DFT results

Crystal & Symmetry & Case & experimental value & Functional & Remark & Result \\
\hline
SrHfCoAs$_2$ & I$\bar{4}$m2 & - & - & PBEsol & without LO-TO splitting & maximum zone-center phonon frequency (no LO-TO splitting) 246 cm^-1 \\
γ-indium(II) selenide & R3m & - & InSe (phase not stated): hole mobility 5 cm²/(V s) & PBEsol on HSE06 bands + SOC & - & in-plane (ab) hole mobility at 300 K 41.16 cm² V⁻¹ s⁻¹; hole mobility along the c axis at 300 K 297.9 cm² V⁻¹ s⁻¹; μ$_p$ (∥ stress, 300 K) 41.16 cm² V⁻¹ s⁻¹; mean hole mobility transverse to the applied stress at 300 K 169.5 cm² V⁻¹ s⁻¹ \\
LaAg$_2$SnGe & I4mm & - & - & r2SCAN & - & (ρλ)_c 25.77 10⁻¹⁶ Ω m² \\
CdAl4P4S & R3m & - & - & MACE-MPA-0 (machine-learned potential) & - & C$_{44}$ 27.72 GPa; Voigt-Reuss-Hill Poisson ratio ν$_{VRH}$ 0.322; polycrystalline longitudinal sound velocity 6.738 km/s; v$_t$ (polycrystal) 3.451 km/s; elastic Debye temperature θ$_D$ 413.1 K \\
Mg2Ge2AsP3 & C2 & - & - & PBEsol & - & polycrystalline longitudinal sound velocity 5.579 km/s; v$_t$ (polycrystal) 2.939 km/s; elastic Debye temperature θ$_D$ 346.3 K \\
Ge$_2$SiC & P$\bar{4}$m2 & - & - & LDA & - & density of states N(E) averaged over approximately E$_F$ ± 0.2 eV 0.065 states/eV per atom \\
Pb4SnS4Se & R-3m & -1% biaxial strain in the (0001) plane & - & r2SCAN & - & lattice parameter a 4.188 Å; c-axis length 52.35 Å; ρ$_{calc}$ 7.233 g/cm3; average distance from each atom to its closest neighbor 2.968 Å; shortest Se–neighbor distance in the first coordination shell 3.054 Å; longest Se bond length in the first coordination shell 3.054 Å \\
CsRb$_3$Pd$_2$H$_8$ & P$\bar{4}$ & - & - & SOGGA & - & average high-frequency dielectric constant 2.904; orientationally averaged refractive index in the long-wavelength limit 1.704; double refraction (n$_e$ − n$_o$) 0.023 \\
MgBi$_2$Te$_4$ & R$\bar{3}$m & - & - & LDA & - & average volume per atom 31.1 Å³ per atom \\
Al$_6$AsPS$_4$ & C2/m & - & - & PBEsol & - & elastic Debye temperature θ$_D$ 446.5 K \\
TaRhNiLi & I$\bar{4}$m2 & on the lattice of TaRhNiCu & - & PBEsol & without LO-TO splitting & maximum zone-center phonon frequency (no LO-TO splitting) 528 cm^-1 \\
KCuCl$_2$ & R$\bar{3}$m & +2% biaxial strain in the (0001) plane & - & HSE06+BSE & - & binding energy E$_b$ of the lowest-energy direct exciton 2.675 eV; optical gap (lowest bright exciton) 3.724 eV \\